Q: What does rev-vdW-DF2//r2SCAN+rVV10 give for the reaction O-H* + Hf(OtBu)4 → O-Hf(OtBu)3* + tBuOH (Hf(OtBu)4 = tetrakis(tert-butoxo)hafnium) at a full inhibitor layer of acetic acid (bound by AcOH + OH* → C2H3O2* + H2O; 3.4 per nm²) on a-SiO2 with an OH site density of 4.1 sites/nm² (1.45 nm² of surface per supercell) (remark: not checked against measurements; an unconfirmed saddle; one patch of a glass that a learned potential made; the slab has a lower form)?
A: The transition-state energy (relative to the separated reactants) is -0.17 eV and the activation barrier (from the adsorbed state) is 0.82 eV.